[HSE] triclinic CsFe2O4 (P1): magnetic moment per atom = 0.00 Bohr magnetons per atom
[r²SCAN] cubic ThRh3B (Pm-3m): magnetic moment per atom = 0.00 Bohr magnetons per atom
[r2SCAN+rVV10] tetragonal KCo2As2 (I4/mmm): magnetic moment per atom = 0.00 Bohr magnetons per atom
[r2SCAN+rVV10] Ca2ThO4 (Cmcm): magnetic moment per atom = 0.00 Bohr magnetons per atom
[HSE] monoclinic LaSb2O5N (Cm): magnetic moment per atom = 0.00 Bohr magnetons per atom
[r²SCAN] cubic Mn2CuAl (Fm-3m): magnetic moment per atom = 0.00 Bohr magnetons per atom
[GGA-PBE] ScPt2Ga (Fm-3m): magnetic moment per atom = 0.00 Bohr magnetons per atom
[vdW-DF-cx] CaSnS2 (I41/amd): magnetic moment per atom = 0.00 Bohr magnetons per atom
[r2SCAN+rVV10] monoclinic NaCdAuO2 (C2/m): magnetic moment per atom = 0.00 Bohr magnetons per atom
[r²SCAN] LaNiH8 (P63/mmc): magnetic moment per atom = 0.00 Bohr magnetons per atom
[r²SCAN] hexagonal KBeP (P6_3/mmc): magnetic moment per atom = 0.00 Bohr magnetons per atom
[GGA-PBE] hexagonal Ti3NbSn2B4 (P-6m2): magnetic moment per atom = 0.00 Bohr magnetons per atom
[r2SCAN+D4] orthorhombic HgI2 (Pmn2_1): magnetic moment per atom = 0.00 Bohr magnetons per atom
[r2SCAN+rVV10] rhombohedral Li5BiS4 (R3m): magnetic moment per atom = 0.00 Bohr magnetons per atom
[r²SCAN] tetragonal Mn2TlAs2 (I4/mmm): magnetic moment per atom = 0.00 Bohr magnetons per atom
[r2SCAN+U+rVV10] NaMn(OH)4 (P-1) (remark: the magnetic order is undecided): magnetic moment per atom = 0.40 Bohr magnetons per atom